{"formula": "tetragonal Fe2Co5Ni", "sg": "I4/mmm, no. 139", "xc": "r²SCAN", "unscreened plasma energy of free electrons [eV]": 6.84, "lowest plasmon [eV]": 11.88, "plasmonic quality −ε1/ε2 at 633 nm": 0.38, "sunlight absorbed by an opaque piece [%]": 32, "daylight through a 10 nm film [%]": 21, "width of hyperbolic range [eV]": 0.00}
{"formula": "tetragonal CuRh2O4", "sg": "I4_1/amd, no. 141", "xc": "r²SCAN", "unscreened plasma energy of free electrons [eV]": 1.16, "least unscreened plasma energy over polarisations [eV]": 0.93, "lowest plasmon [eV]": 8.76, "sunlight absorbed by an opaque piece [%]": 71, "daylight through a 10 nm film [%]": 52, "width of hyperbolic range [eV]": 0.00}